Simulation summary

3C-SiC (space group F-43m), Ge on C's site, neutral, 1e20 defects/cm³ | PBEsol (partly with r²SCAN force constants) + T-matrix and Boltzmann transport (remark: the same calculation in r2SCAN missed its lab check) | average phonon-defect scattering rate at 2 THz 0.59 ns⁻¹ | average phonon-defect scattering rate at 3 THz 5.4 ns⁻¹ | average phonon-defect scattering rate at 4 THz 62 ns⁻¹ | average phonon-defect scattering rate at 6 THz 140 ns⁻¹ | average phonon-defect scattering rate at 8 THz 120 ns⁻¹ | average phonon-defect scattering rate at 12 THz 95 ns⁻¹